DFT results

PBE0-D3(BJ)//ωB97X-D3(BJ) run on gas-phase reaction In(CH₃O)Cl₂ + CH₃OH → In(CH₃O)₂Cl + HCl finished: ΔH_rxn at 298 K = 87.8 kJ/mol
r2SCAN-D4//ωB97X-D3(BJ) run on gas-phase silylation reaction SiH₂I₂ + SiHCl₃ → SiH₂ISiCl₃ + HI (remark: not checked against measurements) finished: ΔH_rxn at 298 K = 71.9 kJ/mol